Computed values

indium gallium aluminum arsenide (InGaAlAs3) [P3m1, #156] by HSE06@PBE -> calculated smallest direct gap 0.901 eV